Computed values

Calculations on Au substituting for In in MgAgCuIn [F-43m] (1 in 8) with LDA (remark: doubtful: it includes the strain energy of another functional's geometry) yield an energy of substitution of -0.60 eV.